Task: estimate the r²SCAN result for an isolated Au solute atom in hexagonal tungsten mononitride (P-6m2) (remark: it replaces W; with a chemical potential of 0.0 eV for the replaced atom).
Answer: enthalpy of dissolution of the solute from its elemental form 1.95 eV

Task: estimate the r²SCAN result for an isolated Mn solute atom in Mo9Se11 (P63/m) (remark: it replaces Mo; with a chemical potential of 0.0 eV for the replaced atom).
Answer: enthalpy of dissolution of the solute from its elemental form -0.04 eV

Task: estimate the r²SCAN result for a dilute Mg solute in B2 RuAl (Pm-3m) (remark: it replaces Ru; with a chemical potential of -0.44 eV for the replaced atom).
Answer: enthalpy of dissolution of the solute from its elemental form 0.48 eV

Task: estimate the r²SCAN result for an isolated Ga solute atom in NiPt3Si4 (P21/m) (remark: it replaces Si; with a chemical potential of -0.37 eV for the replaced atom).
Answer: enthalpy of dissolution of the solute from its elemental form -0.82 eV

Q: What does r²SCAN give for an isolated S solute atom in CoRu3 (P-6m2) (remark: it replaces Co; with a chemical potential of 0.0 eV for the replaced atom)?
A: The enthalpy of dissolution of the solute from its elemental form is 0.45 eV.

Q: What does r²SCAN give for an isolated Ge solute atom in MnP-type nickel monosilicide (Pnma) (remark: it replaces Si; with a chemical potential of -0.31 eV for the replaced atom)?
A: The enthalpy of dissolution of the solute from its elemental form is 0.21 eV.

Q: What does r²SCAN give for an isolated Si solute atom in Ta4C3N (Pm-3m) (remark: it replaces Ta; with a chemical potential of -1.38 eV for the replaced atom)?
A: The enthalpy of dissolution of the solute from its elemental form is 1.54 eV.

Task: estimate the r²SCAN result for an isolated S solute atom in BiTi8O7 (Cmmm) (remark: it replaces O; with a chemical potential of -5.18 eV for the replaced atom).
Answer: enthalpy of dissolution of the solute from its elemental form -1.74 eV

Q: What does r²SCAN give for an isolated Bi solute atom in Ga2Ti7O6 (C2/m) (remark: it replaces Ga; with a chemical potential of -0.45 eV for the replaced atom)?
A: The enthalpy of dissolution of the solute from its elemental form is 1.81 eV.

Task: estimate the r²SCAN result for an isolated Si solute atom in L12 TiPt3 (remark: it replaces Ti; with a chemical potential of -3.2 eV for the replaced atom).
Answer: enthalpy of dissolution of the solute from its elemental form -0.74 eV

Q: What does r²SCAN give for an isolated Si solute atom in TiVMn2 (P4/mmm) (remark: it replaces V; with a chemical potential of -0.41 eV for the replaced atom)?
A: The enthalpy of dissolution of the solute from its elemental form is -1.12 eV.

Q: What does r2SCAN+rVV10 give for an isolated Zn solute atom in La3HfBi5 (P63/mcm) (remark: it replaces Hf; with a chemical potential of -0.98 eV for the replaced atom)?
A: The enthalpy of dissolution of the solute from its elemental form is 0.81 eV.